DFT results

Crystal & Symmetry & Case & Functional & Remark & Result & experiment \\
\hline
Sc4CdGa11 & P4/mmm, #123 & intermediate pair & DFT-r2SCAN & - & density of states within about 0.4 eV of the Fermi level 0.324 states/eV per atom; interaction energy of the pair (negative for attraction) 0.004 eV & - \\
antifluorite dirubidium oxide & - & (110) slab, 19.0 Å thick film & PET-OMat-S (machine-learned potential) & - & surface energy 0.21 J/m2 & - \\
Ta4FePt & P4/mcc, #124 & - & EAM (force field) & without LO-TO splitting & highest zone-center phonon 260 cm-1 & - \\
CoPtGe2 & P21/m & Ru substituting for Co, 1 in 8 & r²SCAN+rVV10 & - & density of states within about 0.4 eV of the Fermi level 0.293 states/eV per atom & - \\
Mg5ZnO6 & P-3m1, #164 & - & DFT-HSE06 & - & computed widest gap near the Fermi level 5.344 eV; computed gap between filled and empty levels 5.344 eV & - \\
Ir2RhAl8 & Immm, #71 & (001) slab, 5.7 Å thick film & DFT (LDA) & - & work function 4.60 eV & - \\
Al8P6AsSb & Amm2, #38 & neutral Al-site vacancy (VAl) (next to 4 P), periodic cell with 32 atoms & DFT-HSE06 & doubtful: the run may have ended in a false, metastable or unconverged electronic or spin state & computed widest gap near the Fermi level 1.166 eV; computed gap between filled and empty levels 0.000 eV & - \\
SrCuGaSi2 & I-4m2, #119 & - & HISS & - & density of states within about 0.4 eV of the Fermi level 0.136 states/eV per atom & - \\
Sr2Pd4Ge3Si & P-4m2, #115 & Pt replacing Pd (PtPd) (site 3 of 3), 1 out of 16 & DFT-HSE06 & doubtful: it includes the strain energy of another functional's geometry & substitution energy -0.50 eV & - \\
rutile titanium(IV) oxide & - & - & HLE17 & - & computed widest gap near the Fermi level 1.874 eV; computed gap between filled and empty levels 1.874 eV & band gap 3.0 eV (rutile, direct) \\
FeCoPtNi & I-4m2, #119 & (100) slab, 3.7 Å thick film & DFT-HSE06 & doubtful: it includes the strain energy of another functional's geometry & surface energy 1.79 J/m2 & - \\
MnFe3B4 & Pmm2, #25 & neutral Mn antisite on the Fe site (MnFe) (site 2 of 3), periodic cell with 32 atoms & DFT-HSE06 & - & density of states within about 0.4 eV of the Fermi level 0.205 states/eV per atom; spin polarisation near the Fermi level -18.74 %; net spin moment of the cell 38.97 μB; largest spin moment on one atom 2.975 μB & - \\